Simulation summary

At the r2SCAN level, a dilute Sb dopant in Ru$_2$CaGe$_2$ (I4/mmm) (remark: it replaces Ge) shows a ΔH$_{sol}$ at saturation of 0.37 eV and a misfit volume ΔV of 7.2 Å³ per solute atom.

At the r2SCAN level, a dilute B-for-Ge substitution in Ni$_2$BaGe$_2$ (Pnma) shows a ΔH$_{sol}$ at saturation of 0.58 eV and a misfit volume ΔV of -7.1 Å³ per solute atom.

According to r2SCAN, a dilute Ir solute in NbN (Fm-3m) (remark: it replaces N) has a ΔH$_{sol}$ at saturation of 3.85 eV and a misfit volume ΔV of 15.1 Å³ per solute atom.

According to r2SCAN, a dilute Mn dopant in η2-AlCu (C2/m) (remark: it replaces Cu) has a ΔH$_{sol}$ at saturation of 0.55 eV, a misfit volume ΔV of 2.6 Å³ per solute atom and a solute magnetic moment of 2.9 μB.

At the r2SCAN level, a dilute Mn dopant in Ga$_3$Co (P4$_2$/mnm) (remark: it replaces Co) shows a ΔH$_{sol}$ at saturation of 0.26 eV, a misfit volume ΔV of 4.5 Å³ per solute atom and a solute magnetic moment of 1.3 μB.

According to r2SCAN, a dilute Cu solute in Ni20Ga3B6 (Fm-3m) (remark: it replaces Ga) has a ΔH$_{sol}$ at saturation of -0.26 eV and a misfit volume ΔV of -1.7 Å³ per solute atom.

At the r2SCAN level, a dilute Sn dopant in Cr$_2$As (P$\bar{6}$2m) (remark: it replaces As) shows a ΔH$_{sol}$ at saturation of 0.89 eV and a misfit volume ΔV of 13.3 Å³ per solute atom.

According to r2SCAN, a dilute Hf dopant in CuAu-I-type IrMn (remark: it replaces Mn) has a ΔH$_{sol}$ at saturation of 0.78 eV and a misfit volume ΔV of 9.6 Å³ per solute atom.